{"compound": "LaSc2O4", "space_group": "#63", "system": "(130) face", "method": "DFT (r2SCAN)", "surface energy [J/m²]": 0.97}
{"compound": "Cs8(SH)4(SeH)3F", "space_group": "#6", "system": "(111) face, a different cut", "method": "r²SCAN+rVV10", "surface energy [J/m²]": 0.24}
{"compound": "Ra9Hg2Se9", "space_group": "I4/mmm", "method": "r²SCAN+rVV10", "ρ [g/cm3]": 6.86, "energy relative to competing phases [meV/atom]": 14, "cohesive energy E_c [eV/atom]": 4.05}
{"compound": "LiCu2Cd2In3Se8", "space_group": "#25", "method": "r²SCAN+rVV10", "magnetic moment [μ_B/atom]": 0.00}